DFT results

We ran transition-state theory on rev-vdW-DF2//r2SCAN+rVV10 on the reaction H* + H* → H2(g) (recombinative desorption) at neighbouring atoms of two dimers in one row (Si-H and Si-H) on H-covered Si0.5Ge0.5(001) 2×1 surface, epitaxially strained by −2.0% to match Si (2.36 nm² supercell) (remark: r2SCAN+rVV10 missed its lab check on barriers; one random arrangement of the alloy) and found that its log10 of the rate constant of crossing the barrier in s⁻¹ (400 °C) is -1.4, its log10 of the rate constant of crossing the barrier in s⁻¹ (600 °C) is 2.3, its log10 of the rate constant of crossing the barrier in s⁻¹ (800 °C) is 4.6 and its log10 of the rate constant of crossing the barrier in s⁻¹ (1000 °C) is 6.1.